Simulation summary

Q: What does r2SCAN+rVV10 give for Nb3Te4Se2 (P3m1, trigonal)?
A: The mass density is 6.55 g/cc.

Q: What does r²SCAN give for ScNbO4 (scandium niobate) (I41/a, tetragonal) (remark: elastically unstable)?
A: The mass density is 5.11 g/cc.

Q: What does r²SCAN give for La8RuRhIr2 (P2/m, monoclinic)?
A: The mass density is 7.12 g/cc.

Q: What does r²SCAN give for Ag2TiF8 (P-3m1, trigonal) (remark: elastically unstable)?
A: The mass density is 4.51 g/cc.

Task: estimate the r2SCAN+U result for NiHfF6 (Fm-3m).
Answer: mass density 4.58 g/cc

Task: estimate the r²SCAN result for Zn2AsPO7 (Cm, monoclinic).
Answer: mass density 4.60 g/cc

Q: What does r2SCAN+rVV10 give for C10H10AgBF4N4S (P21212)?
A: The mass density is 2.15 g/cc.

Task: estimate the r²SCAN result for Sr4PtTi3O12 (P4/m, tetragonal).
Answer: mass density 6.10 g/cc